elementary step Rh(CH3C(O)CHC(CH2)O)(C2H4)2* → Rh(C2H4)2* + CH3C(O)CHC(CH2)O* over the Rh(111) slab by optB88-vdW//rev-vdW-DF2 (remark: this method puts whole depositions too far uphill) => reaction energy E_rxn, non-interacting separate adsorbates 0.04 eV